Ti3AlC2 in P63/mmc, temperature: 300; a constant relaxation time in r²SCAN; S (undoped, T = 300 K): 12 μV/K